Simulation summary

With HSE06, we obtain for WMnFeAl (space group F-43m) (+2% biaxial strain in the (001) plane, other dimensions held) a strain-induced change in total energy of 19.13 meV atom⁻¹ and an average of the two in-plane principal stresses (tension taken as positive) of 12.05 GPa. Calculations on trigonal silver lithium lanthanum phosphide (AgLi2LaP2) (space group P-3m1) (under uniaxial strain of +3% in the [0001] direction, other dimensions fixed) with PBEsol yield a strain-induced change in total energy of 6.432 meV atom⁻¹ and a uniaxial stress (tension positive) of 3.835 GPa. With r2SCAN, we obtain for trigonal strontium silver magnesium phosphide (Sr3Ag2Mg2P4) (space group P-3m1) (-1% (10-10) biaxial strain) a strain-induced change in total energy of 1.828 meV atom⁻¹ and an average of the two in-plane principal stresses (tension taken as positive) of -1.275 GPa. Calculations on antiperovskite Mg3NSb (+0.8% (001) biaxial strain) with LAK yield a strain-induced change in total energy of 1.052 meV atom⁻¹ and an average of the two in-plane principal stresses (tension taken as positive) of 1.343 GPa. Calculations on monoclinic ordered Ga0.5Al0.5BN2 (space group Cm) (-1.6% (100) biaxial strain) with r2SCAN yield a strain-induced change in total energy of 8.751 meV atom⁻¹ and an average of the two in-plane principal stresses (tension taken as positive) of -10.40 GPa. With PET-OMat-S (machine-learned potential), we obtain for fluorite-type CoSi2 ([110], [001] shear strain component = +6.75%) a strain-induced change in total energy of 15.17 meV atom⁻¹ and a shearing stress of 5.200 GPa. Calculations on trigonal intermetallic Cu2Al3 (space group P-3m1) ([11-20], [0001] shear strain component = +3.6%) with EAM (force field) yield a strain-induced change in total energy of 5.683 meV atom⁻¹ and a shearing stress of 3.569 GPa. Calculations on rhombohedral Zn2ScSbO6 (space group R3) (under uniaxial strain of +3.6% in the [0001] direction, other dimensions fixed) with r2SCAN yield a strain-induced change in total energy of 11.48 meV atom⁻¹ and a uniaxial stress (tension positive) of 8.904 GPa. With MACE-MPA-0 (machine-learned potential), we obtain for trigonal barium zirconium lead oxide (Ba3Zr2PbO9) (space group P-3m1) (-1.5% (0001) biaxial strain) a strain-induced change in total energy of 5.427 meV atom⁻¹ and an average of the two in-plane principal stresses (tension taken as positive) of -3.740 GPa. Calculations on monoclinic Al3PAsSb (space group Cm) ([010], [001] shear strain component = +6.75%) with r2SCAN yield a strain-induced change in total energy of 15.30 meV atom⁻¹ and a shearing stress of 3.009 GPa. Calculations on rhombohedral ordered Cd0.6Zn0.4S0.8Se0.2 (space group R3m) ([11-20] axis strained uniaxially by -1.5%) with PBEsol yield a strain-induced change in total energy of 0.968 meV atom⁻¹ and a uniaxial stress (tension positive) of -0.900 GPa. Calculations on orthorhombic NiSi2P3 (space group Imm2) ([100] axis strained uniaxially by +2%) with MACE-MPA-0 (machine-learned potential) yield a strain-induced change in total energy of 1.570 meV atom⁻¹ and a uniaxial stress (tension positive) of 1.468 GPa.